Calculated properties

| Formula | Symmetry | System | Functional | Remark | Near-Fermi-level density of states (DOS, window half-width ≈ 0.2 eV) [states/eV per atom] |
|---|---|---|---|---|---|
| InAu₂SnBi(010) surface | C2/m | 8.9 Å thick film | DFT (PBEsol) | doubtful | 0.308 |